Computed values

[r2SCAN+rVV10 with HSE06 band edges] Pmmn Cu3Ge(100) on P-31m PbSb2O6(11-20) (remark: this method failed a lab check: a barrier's change between two metals on one substrate): barrier height ΦBn = 1.17 eV, barrier height ΦBp = 2.05 eV